Simulation summary

| Compound | System | Theory | Remark | +2/+1 trap level above the valence band edge of amorphous Al2O3 [eV] | +1/0 trap level above the valence band edge of amorphous Al2O3 [eV] |
|---|---|---|---|---|---|
| near-interfacial V_O in an amorphous Al2O3/SiO2 bilayer, both layers amorphous | 3.1 Å into the amorphous SiO2 from interface 1, at a site bonded to 2 Si | HISS | one site in one model; a metastable level in HSE06; includes a wider rearrangement of the stack; the same calculation in HSE06 missed its lab check | 3.22 | 1.97 |